Q: What does transition-state theory on optB88-vdW//r²SCAN+rVV10 give for the reaction AsH3 → AsH2* + H* (with the H going to the surface's O, opening one of the surface's Si-O bonds) on dried amorphous SiO2, with strained, exposed Si and 1.4 free OH per nm² (1.45 nm² cell, gas at 10 Pa) (remark: r2SCAN+rVV10 missed its lab check on sticking probabilities; one patch of a glass that a learned potential made; the slab has a lower form)?
A: The Arrhenius activation energy at 250 °C, relative to the adsorbed state is 0.97 eV, the log10(k/s⁻¹) from the adsorbed state at 250 °C is 3.0, the base-10 logarithm of the reverse rate coefficient in s⁻¹ at 250 °C is -4.5 and the lg of the reactive collision probability at the surface at 250 °C is -9.4.